crystal	symmetry	system	method	remark	result
layered hexagonal AlN (layers constrained to be planar) with 25% of all cations replaced by Sc, exclusively in alternate basal planes	-	unstrained Al$_{36}$Sc$_{12}$N$_{48}$ supercell	DFT-PBEsol	the same calculation in HSE06 missed its lab check	calculated band gap (counting any defect levels) 2.1 eV
vanadium- and nitrogen-doped tetragonal HfO$_{2}$ (space group P42/nmc) with V on 3.12% of the cation sites and N on 1.56% of the anion sites	-	fully relaxed, single Hf$_{31}$VO$_{63}$N SQS	hybrid DFT (HSE06)	not checked against measurements; the tetragonal cell is distorted, and is tetragonal only on average	calculated band gap (counting any defect levels) 4.2 eV
orthorhombic strontium zirconium trioxide	Pnma	-	DD-PBE0 on r2SCAN+rVV10 geometries	-	calculated band gap 5.8 eV
antipolar Pbca phase of HfO$_{2}$ with 6.25% Ti substitution on the cation sublattice	-	-1% biaxial strain relative to the polar phase's (001) plane, lowest-energy orientation for this phase, one Hf$_{30}$Ti$_{2}$O$_{64}$ SQS cell	HSE06 on r2SCAN+rVV10 geometries	not checked against measurements	calculated band gap (counting any defect levels) 4.7 eV
ZB AlN containing 50% chromium (cation basis)	-	fully relaxed, single Al$_{24}$Cr$_{24}$N$_{48}$ SQS	HSE06 on r2SCAN+rVV10 geometries	this method missed its lab check; an electronic state is unsure; a structure has almost no gap, so the k-mesh may be too coarse	calculated band gap (counting any defect levels) 0.2 eV
wurtzite Al0.83Sc0.17N with La on 2.08% of the cation sites	-	stress-free, one quasi-random Al39Sc8LaN48 cell, uniform polarization reversal through the layered hexagonal structure	HSE06 on r2SCAN+rVV10 geometries	-	calculated band gap (at the transition state) 3.5 eV
tetragonal (P42/nmc) ZrO2 with Ge on 12.5% of the cation sites, with the dopants filling adjacent cation planes in turn, normal to the polar phase's c axis	-	stress-free, Zr28Ge4O64 cell	hybrid DFT (HSE06)	not checked against measurements; the tetragonal cell is distorted, and is tetragonal only on average	calculated band gap (counting any defect levels) 5.8 eV
180° domain wall on the (10$\bar{1}$0) plane in wurtzite CuBr	-	IDB* zigzag inversion domain boundary, -3% biaxial strain perpendicular to the c axis	HSE06 on r2SCAN+rVV10 geometries	not checked against measurements; small changes of the gap are unreliable	calculated band gap (of a single domain, on the supercell's k-mesh) 2.2 eV; calculated band gap (with the walls, on the supercell's k-mesh) 2.1 eV; VBM position relative to the single-domain VBM -0.04 eV; CBM shift with respect to the single domain -0.12 eV
Al- and Ta-codoped o-HfO$_{2}$ (Pca2₁), Al at 12.5% and Ta at 12.5% of the cation sublattice	-	unstressed, a single quasi-random Hf$_{24}$Al$_{4}$Ta$_{4}$O$_{64}$ supercell, uniform P reversal in which polar and spacer layers trade places	HSE06 on r2SCAN+rVV10 geometries	-	calculated band gap (at the transition state) 5.4 eV
Sc-doped m-Hf$_{0.5}$Zr$_{0.5}$O$_{2}$ (P21/c), 6.25 cat% Sc, with 1.56% compensating O vacancies	-	+3% biaxial strain relative to the polar phase's (001) plane, lowest-energy orientation for this phase, one Hf$_{15}$Zr$_{15}$Sc$_{2}$O$_{63}$ SQS cell	HSE06 on r2SCAN+rVV10 geometries	not checked against measurements	calculated band gap (counting any defect levels) 5.1 eV
Pca2₁ HfO$_{2}$ with 12.5% Lu on cation sites, compensated by vacancies on 3.12% of O sites	-	unstressed, a single quasi-random Hf$_{28}$Lu$_{4}$O$_{62}$ supercell, uniform P reversal in which polar and spacer layers trade places	HSE06 on r2SCAN+rVV10 geometries	-	calculated band gap (at the transition state) 5.6 eV
tetragonal (P42/nmc) Hf0.5Zr0.5O2 with Si on 6.25% of the cation sites	-	clamped to the polar phase's (111) plane at -1% biaxial strain, in its own lowest orientation, one quasi-random Hf15Zr15Si2O64 cell	HSE06 on r2SCAN+rVV10 geometries	not checked against measurements; the tetragonal cell is distorted, and is tetragonal only on average	calculated band gap (counting any defect levels) 5.9 eV
4-layer stack of BN in Ab Bc Ca Ac stacking	-	site order: bottom to top, uppercase = anion	rev-vdW-DF2 with spin-orbit coupling	not checked against measurements	calculated band gap 4.0 eV
7-ML WS$_{2}$ with AbA/BcB/CaC/AbA/BcB/CaC/AbA interlayer registry	-	site order: bottom to top, uppercase = anion	r2SCAN+rVV10	not checked against measurements	calculated band gap 1.1 eV
Zr-doped tetragonal HfO$_{2}$ (P42/nmc) with 75% of the cation sites substituted	-	fully relaxed, single Zr$_{24}$Hf$_{8}$O$_{64}$ SQS	hybrid DFT (HSE06)	-	calculated band gap (counting any defect levels) 5.8 eV
B-alloyed AlN in the layered hexagonal phase (layers held flat, 25% B on cation sites, ordered in full columns along c)	-	unstrained Al$_{36}$B$_{12}$N$_{48}$ supercell	HSE06 on r2SCAN+rVV10 geometries	this method missed its lab check	calculated band gap (counting any defect levels) 2.9 eV